| Compound | Symmetry | Theory | Heat of formation [eV/atom] |
|---|---|---|---|
| NbMoN2 | P-31m, no. 162 | DFT (r2SCAN) | -0.8 |